| crystal | symmetry | system | functional | remark | result |
|---|---|---|---|---|---|
| YLu5Ru4Ni2 | I4/mmm | at 4.5 GPa | r2SCAN+SOC | - | electronic density of states near the Fermi level (within about 0.4 eV) 0.472 states/eV per atom |
| ZrW2MoSe3S5 | Pm | - | optB88-vdW | - | electronic density of states near the Fermi level (within about 0.4 eV) 0.299 states/eV per atom |
| CoPtIr$_{2}$Ge$_{2}$Si$_{6}$ | Pm | (001)-plane biaxial strain: -1% | r2SCAN+SOC | - | electronic density of states near the Fermi level (within about 0.4 eV) 0.269 states/eV per atom; elastic strain energy 1.451 meV per atom; average in-plane stress (σ$_{xx}$ + σ$_{yy}$)/2 (tensile > 0) -1.411 GPa |
| Mg$_{5}$MnPt$_{6}$ intermetallic | Immm | - | v2-sregTM | not the ground state | electronic density of states near the Fermi level (within about 0.4 eV) 0.254 states/eV per atom; spin polarization P close to the Fermi level -6.92 %; largest local magnetic moment (spin contribution) 3.907 μ_B |